Computed values

V3Ru(110) (Fm-3m), slab thickness = 6.3 Å; HISS; work function 4.8 eV
Ba3In2As4 (C2/m); GGA-PBEsol; density of states within about 0.4 eV of the Fermi level 0.123 states/eV per atom
KZn4P3 (R-3m), mercury-for-zinc substitution (4-fold site), 1 out of 16; WC (remark: doubtful: it includes the strain energy of another functional's geometry); substitution energy 0.7 eV
UFe5Si3 (P4/mmm), neutral iron vacancy (14-fold site), 36 atoms per supercell; r²SCAN (remark: doubtful); density of states within about 0.4 eV of the Fermi level 0.703 states/eV per atom; spin polarisation near the Fermi level -32.53 %; net spin moment of the cell 13.44 μB; largest spin moment on one atom 2.627 μB
MgLa2GeO6 (R-3), antimony-for-germanium substitution, 1 out of 7; WC; net spin moment of the cell 0.999 μB; largest spin moment on one atom 0.257 μB
LaYPd6 (P4/mmm), neutral palladium vacancy (next to 8 Pd and 4 Y), 32 atoms per supercell; mTASK; density of states within about 0.4 eV of the Fermi level 0.271 states/eV per atom
SrPb3Ti4O12 (Amm2), neutral oxygen vacancy (site 3 of 5), 40-atom simulation cell, with respect to the elemental phases; r²SCAN+rVV10; defect formation energy 5.7 eV
Mg3In2SnO8 (Cm); TASK; calculated widest gap near the Fermi level 3.026 eV; calculated gap between filled and empty levels 3.026 eV